According to r²SCAN, NbPd2 in Immm (remark: not checked against measurements) has an electron-phonon coupling constant λ of 0.399, a transport electron-phonon coupling constant λ_tr (along a) of 0.514, a transport electron-phonon coupling constant λ_tr (along b) of 0.363, a transport electron-phonon coupling constant λ_tr (along c) of 0.378 and a logarithmic average phonon energy ω_log of 16.2 meV.
At the GGA-PBEsol level, Au2Be in I4/mmm (remark: not checked against measurements) shows an electron-phonon coupling constant λ of 0.412, a transport electron-phonon coupling constant λ_tr (along a) of 0.439, a transport electron-phonon coupling constant λ_tr (along c) of 0.445 and a logarithmic average phonon energy ω_log of 12.1 meV.
According to RPBE, ordered Mg0.5Zn0.5Ag in Fm-3m (remark: not checked against measurements) has an electron-phonon coupling constant λ of 0.362, a transport electron-phonon coupling constant λ_tr of 0.357 and a logarithmic average phonon energy ω_log of 9.30 meV.
According to r²SCAN + SOC, L12 TaIr3 (remark: not checked against measurements) has an electron-phonon coupling constant λ of 0.209, a transport electron-phonon coupling constant λ_tr of 0.209 and a logarithmic average phonon energy ω_log of 18.7 meV.
At the RPBE level, Cu2HfIn in Fm-3m (remark: not checked against measurements) shows an electron-phonon coupling constant λ of 0.293, a transport electron-phonon coupling constant λ_tr of 0.333 and a logarithmic average phonon energy ω_log of 11.0 meV.
According to r²SCAN, RhB in P6_3/mmc (remark: not checked against measurements) has an electron-phonon coupling constant λ of 0.161, a transport electron-phonon coupling constant λ_tr (along a) of 0.180, a transport electron-phonon coupling constant λ_tr (along c) of 0.155 and a logarithmic average phonon energy ω_log of 24.4 meV.
At the r²SCAN level, beta-MgPd3 (remark: not checked against measurements) shows an electron-phonon coupling constant λ of 0.281, a transport electron-phonon coupling constant λ_tr of 0.294 and a logarithmic average phonon energy ω_log of 11.7 meV.
At the r²SCAN + SOC level, TiRe in Pm-3m (remark: not checked against measurements) shows an electron-phonon coupling constant λ of 0.333, a transport electron-phonon coupling constant λ_tr of 0.336 and a logarithmic average phonon energy ω_log of 19.8 meV.
According to GGA-PBEsol, C15 TiCr2 (remark: not checked against measurements) has an electron-phonon coupling constant λ of 0.252, a transport electron-phonon coupling constant λ_tr of 0.253 and a logarithmic average phonon energy ω_log of 27.1 meV.
At the r²SCAN + SOC level, Heusler MgNi2In (remark: not checked against measurements) shows an electron-phonon coupling constant λ of 0.255, a transport electron-phonon coupling constant λ_tr of 0.279 and a logarithmic average phonon energy ω_log of 11.9 meV.
According to r²SCAN + SOC, LiIrAl2 in Fm-3m (remark: not checked against measurements) has an electron-phonon coupling constant λ of 0.481, a transport electron-phonon coupling constant λ_tr of 0.479 and a logarithmic average phonon energy ω_log of 17.2 meV.
According to r²SCAN, fluorite-type PtAl2 (remark: not checked against measurements) has an electron-phonon coupling constant λ of 0.428, a transport electron-phonon coupling constant λ_tr of 0.413 and a logarithmic average phonon energy ω_log of 16.3 meV.